H-covered Si(001)-2×1, with its top two layers of Ge, reaction H* + H* → H2(g) (recombinative desorption; both atoms leave one Ge atom) with both atoms from the first of two neighbouring top atoms that aren't dimerised (GeH-H and GeH-H), 2.36 nm² cell; transition-state theory on HSE06-D3(BJ)//r2SCAN+rVV10 (remark: r2SCAN+rVV10 missed its lab check on barriers); log k (base 10, s⁻¹), 400 °C 1.2; log k (base 10, s⁻¹), 600 °C 4.1; log k (base 10, s⁻¹), 800 °C 5.9; log k (base 10, s⁻¹), 1000 °C 7.2
α-cristobalite SiO2(101) with an F coverage of 4.9 nm⁻², etch step (*O)SiF3 + *Si-F → *O-*Si + SiF4(g) (SiF4 leaving, with a neighbour's F; once the site has reacted with 2 HF), surface unit cell of 1.63 nm²; transition-state theory on r2SCAN+rVV10 (remark: this method missed its lab check on barriers; a lower path may exist); base-10 logarithm of the rate constant over the barrier, in s⁻¹, at 25 °C -39.0; base-10 logarithm of the rate constant over the barrier, in s⁻¹, at 250 °C -17.2; base-10 logarithm of the rate constant over the barrier, in s⁻¹, at 600 °C -5.5